Q: What does PBEsol give for the (100) surface of Cu4Al3 (No. 12) (8.4 Å film)?
A: The calculated band-gap energy is 0.00 eV.
Experiment gives bulk Cu4Al3 (monoclinic) a band gap of 0 eV (metallic, no gap).